Computed values

At the PBE level, AuSbS2 (space group C2/m, No. 12) (at p = 1.5 GPa) shows a distance from Au to its farthest first-shell neighbor of 2.585 angstrom and a ΔV/V_0 of -3.284 %.
According to PBEsol, Sr3Ca3Au2ZnHg (space group Amm2) (-2.4% biaxial strain in the (001) plane) has a distance from Au to its farthest first-shell neighbor of 3.455 angstrom and a strain perpendicular to the (001) plane of 2.565 %.
According to PBEsol, AuBiNb2O6 (space group Pmm2, No. 25) has a distance from Au to its farthest first-shell neighbor of 3.197 angstrom.
At the PBEsol level, LiLa4AuO8 (space group Cmmm, No. 65) (uniaxial strain ∥ [001]: +1.5%) shows a distance from Au to its farthest first-shell neighbor of 2.013 angstrom and an average transverse strain of -0.323 %.